Calculated properties

When monoclinic ordered Cd0.5Hg0.25Zn0.25Se (space group #8) (-1% isotropic strain within the (001) plane) is calculated with PET-OMat-S (machine-learned potential), the energy relative to the unstrained cell is 1.066 meV/atom and the mean in-plane stress, positive in tension is -0.611 GPa. When glaserite-type K1.5Na0.5CrO4 (+1% [0001] uniaxial strain) is calculated with r²SCAN, the energy relative to the unstrained cell is 0.272 meV/atom and the uniaxial stress, positive in tension is 0.750 GPa. When monoclinic ordered Mg0.5Cd0.5Se0.75Te0.25 (space group #8) (+2.4% isotropic strain within the (001) plane) is calculated with PET-OMat-S (machine-learned potential), the energy relative to the unstrained cell is 5.834 meV/atom and the mean in-plane stress, positive in tension is 1.278 GPa. We ran GFN1-xTB (tight binding) on hexagonal ordered W0.5Mo0.5SSe (space group #187) (+1% isotropic strain within the (0001) plane) (remark: doubtful: it relaxed to a cell whose proportions differ from the given one's by over 8%) and found that its energy relative to the unstrained cell is 2.159 meV/atom and its mean in-plane stress, positive in tension is 1.869 GPa. When monoclinic ordered RuGe0.5Si0.5 (space group #4) (+4.5% [100] uniaxial strain) is calculated with GGA-PBEsol, the energy relative to the unstrained cell is 12.80 meV/atom and the uniaxial stress, positive in tension is 6.441 GPa. We ran r²SCAN on alpha-MgSO4 (-1% isotropic strain within the (001) plane) and found that its energy relative to the unstrained cell is 1.764 meV/atom and its mean in-plane stress, positive in tension is -2.203 GPa. We ran SevenNet-l3i5 (machine-learned potential) on hexagonal ordered ScGa0.5Al0.5O3 (space group #187) (-1.6% [0001] uniaxial strain) and found that its energy relative to the unstrained cell is 1.584 meV/atom and its uniaxial stress, positive in tension is -2.864 GPa. When fluorite-type Al2Cu (space group Fm-3m) (-2% biaxial strain in the (001) plane) is calculated with PET-OMAD-S (machine-learned potential), the energy relative to the unstrained cell is 6.743 meV/atom and the mean in-plane stress, positive in tension is -3.459 GPa. When rhombohedral ordered Ba0.5Sr0.5ZrO3 (space group #160) (+2.25% biaxial (0001) strain at constant perpendicular cell length) is calculated with MACE-MPA-0 (machine-learned potential), the energy relative to the unstrained cell is 15.71 meV/atom and the mean in-plane stress, positive in tension is 7.000 GPa. When chalcopyrite BeSiN2 (uniaxial [001] strain of +1.6%, laterally clamped) is calculated with MACE-MPA-0 (machine-learned potential), the energy relative to the unstrained cell is 2.618 meV/atom and the uniaxial stress, positive in tension is 6.149 GPa. We ran r²SCAN on orthorhombic CdSeO4 (space group #63) (+1.5% [100] uniaxial strain) and found that its energy relative to the unstrained cell is 0.966 meV/atom and its uniaxial stress, positive in tension is 1.442 GPa. We ran GGA-PBEsol on tetragonal Pb2SnSe2Te (space group #107) (uniaxial [100] strain of -2.25%, laterally clamped) and found that its energy relative to the unstrained cell is 4.191 meV/atom and its uniaxial stress, positive in tension is -2.022 GPa. We ran PET-MAD-S 1.6 (machine-learned potential) on rhombohedral Li7TaO6 (space group #146) (+1.5% [0001] uniaxial strain) and found that its energy relative to the unstrained cell is 0.958 meV/atom and its uniaxial stress, positive in tension is 2.253 GPa. We ran rev-vdW-DF2 on SnGeO2 (space group P4/nmm) (-0.75% biaxial strain in the (001) plane) and found that its energy relative to the unstrained cell is 1.320 meV/atom and its mean in-plane stress, positive in tension is -1.526 GPa. When rhombohedral Fe3Co2Pd2 (space group #160) (-2.4% [0001] uniaxial strain) is calculated with SevenNet-0 (machine-learned potential), the energy relative to the unstrained cell is 6.652 meV/atom and the uniaxial stress, positive in tension is -6.510 GPa. When baddeleyite-type HfO2 (-0.5% isotropic strain within the (010) plane) is calculated with GGA-PBEsol, the energy relative to the unstrained cell is 0.574 meV/atom and the mean in-plane stress, positive in tension is -1.246 GPa.